DFT results

Calculations on EuOBr (space group No. 129) with r2SCAN+rVV10 yield a magnitude of the Br quadrupole coupling constant of 48.6 MHz and a frequency of the uppermost Br NQR line of 24.3 MHz.